bilayer of H-WSTe (Te-W-S from the bottom) on H-WSTe (S-W-Te from the bottom) sliding from AbA BcB to AbA CaC stacking, stacking sequence read from the bottom up, capital letters denote anions / optB86b-vdW (remark: the same calculation in r2SCAN+rVV10 missed its lab check; sensitive to the choice of valence shells) / width of a shear stacking boundary according to the Frenkel-Kontorova model 4.41 nm
bilayer of GaSe-type GaInS2 (S-In-Ga-S from the bottom) on GaSe-type GaInS2 (S-Ga-In-S from the bottom) sliding from AbbA BccB to AbbA CaaC stacking, stacking sequence read from the bottom up, capital letters denote anions / optB86b-vdW (remark: the same calculation in r2SCAN+rVV10 missed its lab check) / width of a shear stacking boundary according to the Frenkel-Kontorova model 3.85 nm
a parallel bilayer of GaSe-type InTe sliding from AbbA BccB to AbbA CaaC stacking, sites lettered from the bottom, anions in capitals / optB86b-vdW (remark: the same calculation in r2SCAN+rVV10 missed its lab check; sensitive to the choice of valence shells) / width of a shear stacking boundary according to the Frenkel-Kontorova model 3.17 nm
parallel GaSe bilayer along the AbbA BccB → AbbA CaaC sliding path, +2% in-plane biaxial strain, sites labeled bottom to top, uppercase for anions and lowercase for cations / r²SCAN+rVV10 (remark: this method missed its lab check) / width of a shear stacking boundary according to the Frenkel-Kontorova model 4.29 nm
AbbA BccB-to-AbbA CaaC sliding transition of a parallel GaSe-type InS bilayer, stacking sequence read from the bottom up, capital letters denote anions / r²SCAN+rVV10 (remark: this method missed its lab check) / width of a shear stacking boundary according to the Frenkel-Kontorova model 3.45 nm